Calculated properties

Crystal & System & Method & Remark & E$_{seg}$, 9th → 6th layer (negative if favorable) [eV] \\
\hline
clean Si(001)-2x1, Ge top layer & neutral S atom on Si's site, surface supercell of 2.36 nm² & HSE06-D3(BJ)//r2SCAN+rVV10 & r2SCAN+rVV10 missed its lab check; its electronic state is in doubt; may include the trapping of the dopant's carrier; the dopant has lost some of that site's bonds & -0.27 \\